- KBeSb (P4/nmm): r2SCAN+rVV10 magnetic moment 0.00 μB/atom
- monoclinic CsNb₅W₄Si₁₈N₃₆ (Cm): r2SCAN meta-GGA (remark: the magnetic order is undecided) magnetic moment 0.02 μB/atom
- PdAlTe4 (P2/m): r2SCAN+rVV10 magnetic moment 0.00 μB/atom
- hexagonal InNbO₂ (P6̄m2): r2SCAN+rVV10 magnetic moment 0.00 μB/atom
- orthorhombic Er₃RhB₄ (Pmmm): DFT (PBEsol) (remark: 4f moments left out) magnetic moment 0.00 μB/atom
- cubic NiIrP (F4̄3m): r2SCAN meta-GGA magnetic moment 0.00 μB/atom
- orthorhombic Mo₇S₁₃ (Pmma): r2SCAN+D4 magnetic moment 0.00 μB/atom
- NaNi2Ge2 (I4/mmm): r2SCAN meta-GGA magnetic moment 0.00 μB/atom
- orthorhombic LaGaSb₂ (C222₁): r2SCAN+rVV10 magnetic moment 0.00 μB/atom
- rhombohedral Li₆Al₇O₁₄ (R3̄): r2SCAN meta-GGA (remark: the magnetic order is undecided) magnetic moment 0.04 μB/atom
- monoclinic Ba₇CuNb₁₆O₄₈ (Pm): r2SCANh (remark: the magnetic order is undecided) magnetic moment 0.01 μB/atom
- hexagonal KTi₃Mo₁₀S₂₆ (P6̄): r2SCAN meta-GGA (remark: the magnetic order is undecided) magnetic moment 0.07 μB/atom